Calculations on Nb replacing Ga (Nb_{Ga}) in InGaZnO4 [P2/m] (Ga and Zn ordered in rows, charge +2, atom: O with 1 Nb at 1.84 Å and 2 Zn at 2.04 Å, 1.8 Å from the defect) with PBEsol ΔSCF on r2SCAN geometries (remark: such values missed their lab check) yield an oxygen 1s core-electron binding energy minus its value at the same site in the defect-free lattice of 1.28 eV and an O 1s binding energy minus its site-averaged value in the defect-free lattice of 1.37 eV.